DFT results

| compound | space group | system | theory | remark | result |
|---|---|---|---|---|---|
| BiScO3 | R3c | F on O's site | r2SCAN with HSE06 band edges | - | unpaired electrons (charge +1) 0.00; unpaired electrons (charge 0) 1; unpaired electrons (charge -1) 0.00 |
| GaVO4 | C2/m | F on O's site, site 4i at 0.37 0 0.3 | r2SCAN with HSE06 band edges | further charges may be stable | unpaired electrons (charge +1) 0.00; unpaired electrons (charge 0) 1 |
| Ga3AlO6 | R-3 | interstitial aluminum | r2SCAN with HSE06 band edges | further charges may be stable | unpaired electrons (charge +3) 0.00; unpaired electrons (charge +2) 1 |
| zinc oxysulfate | P21/m | interstitial oxygen | r2SCAN with HSE06 band edges | - | unpaired electrons (charge +2) 0.00; unpaired electrons (charge +1) 1; unpaired electrons (charge 0) 0.00; unpaired electrons (charge -1) 1; unpaired electrons (charge -2) 0.00 |